First-principles data

At the rSCAN level, Zn2PdRh (space group P4/mmm) shows a density of states within about 0.2 eV of the Fermi level of 0.221 states/eV per atom.

According to rSCAN, RhMo2Nb3 (space group P4/mmm) has a density of states within about 0.2 eV of the Fermi level of 0.632 states/eV per atom.

At the DFT (LDA) level, Al2CuTa3 (space group P2/m) shows a density of states within about 0.2 eV of the Fermi level of 0.532 states/eV per atom.

At the LAK level, NiCrBaAs2 (space group I-4m2) (pressure: 12 GPa) (remark: doubtful) shows a density of states within about 0.2 eV of the Fermi level of 0.251 states/eV per atom, a spin polarisation near the Fermi level of 92.41 % and a largest spin moment on one atom of 2.845 μB.

According to hybrid DFT (HSE06), HfZrSbP (space group R3m) has a density of states within about 0.2 eV of the Fermi level of 0.097 states/eV per atom.

At the AM05 level, Mo4W3Nb2 (space group P-3m1) shows a density of states within about 0.2 eV of the Fermi level of 0.483 states/eV per atom.

According to DFT (PBEsol), Bi4AgAu (space group P4/mmm) has a density of states within about 0.2 eV of the Fermi level of 0.319 states/eV per atom.

At the TPSS level, W3Nb2Mo (space group P4/mmm) shows a density of states within about 0.2 eV of the Fermi level of 0.419 states/eV per atom.

According to DFT (LDA), CuSnAsSe (space group R3m) has a density of states within about 0.2 eV of the Fermi level of 0.104 states/eV per atom.

At the optB88-vdW level, La4SiSeS2 (space group P2/m) (on the lattice of Y4SiSeS2) shows a density of states within about 0.2 eV of the Fermi level of 0.350 states/eV per atom.

According to optB88-vdW, Y2Mn2CoCuGe4 (space group C222) has a density of states within about 0.2 eV of the Fermi level of 0.612 states/eV per atom and a largest spin moment on one atom of 3.004 μB.

According to DFT (r2SCAN), CuCa4 (space group Pm-3m) has a density of states within about 0.2 eV of the Fermi level of 0.893 states/eV per atom, a Drude plasma energy (mean over directions) of 3.752 eV and a resistivity times mean free path, ρλ (mean over directions) of 18.54 10⁻¹⁶ Ω m².

According to DFT (r2SCAN), Sn2Pd2Ba (space group C2/m) has a density of states within about 0.2 eV of the Fermi level of 0.523 states/eV per atom, a Drude plasma energy (mean over directions) of 4.319 eV and a resistivity times mean free path, ρλ (mean over directions) of 17.22 10⁻¹⁶ Ω m².

At the r²SCAN+D3(BJ) level, Sn2Ge4SiC (space group Fmm2) shows a density of states within about 0.2 eV of the Fermi level of 0.028 states/eV per atom.

According to DFT (PBEsol), TiCoIrAl (space group Pmmm) (on the lattice of TiCoNiAl) has a density of states within about 0.2 eV of the Fermi level of 0.653 states/eV per atom, a mean Fermi velocity of 3.207 10⁵ m/s, a spin polarisation near the Fermi level of -2.84 % and a largest spin moment on one atom of 0.521 μB.

According to vdW-DF-cx, Ag3Hg2 (space group C2/m) has a density of states within about 0.2 eV of the Fermi level of 0.246 states/eV per atom.

According to SOGGA, Pd4InGaAl4 (space group C2/m) (-2% uniaxial strain along [001]) has a density of states within about 0.2 eV of the Fermi level of 0.251 states/eV per atom, an energy relative to the unstrained cell of 3.300 meV/atom and a uniaxial stress, positive in tension of -3.239 GPa.

At the MS2 level, RuMo2 (space group I4/mmm) (lattice parameters set to Ta2Ru values) shows a density of states within about 0.2 eV of the Fermi level of 1.235 states/eV per atom and a mean Fermi velocity of 3.995 10⁵ m/s.

According to DFT (r2SCAN), CaMg3 (space group Pm-3m) (lattice parameters set to Mg3Y values) has a density of states within about 0.2 eV of the Fermi level of 0.561 states/eV per atom, a Drude plasma energy (mean over directions) of 6.447 eV and a resistivity times mean free path, ρλ (mean over directions) of 10.19 10⁻¹⁶ Ω m².

According to MS-PBEl, In7Sb2 (space group P-31m) (remark: doubtful) has a density of states within about 0.2 eV of the Fermi level of 0.448 states/eV per atom.

At the hybrid DFT (HSE06) level, Cu2AgAu (space group P4/mmm) shows a density of states within about 0.2 eV of the Fermi level of 0.222 states/eV per atom, a mean Fermi velocity of 10.17 10⁵ m/s, a shear modulus (Hill average) of 31.50 GPa, a Young's modulus (Hill average) of 86.94 GPa, an elastic constant C11 of 161.4 GPa and an elastic constant C12 of 86.98 GPa.

According to DFT (LDA), ZrTiCSe (space group P-6m2) has a density of states within about 0.2 eV of the Fermi level of 0.257 states/eV per atom.

According to r²SCAN+rVV10, Hf2SSe2Te (space group P3m1) (+1.5% [11-20] uniaxial strain) has a density of states within about 0.2 eV of the Fermi level of 0.162 states/eV per atom.

According to DFT (PBEsol), Al2Ir (space group Pmmm) has a density of states within about 0.2 eV of the Fermi level of 0.315 states/eV per atom, a Drude plasma energy (mean over directions) of 5.059 eV and a resistivity times mean free path, ρλ (mean over directions) of 13.88 10⁻¹⁶ Ω m².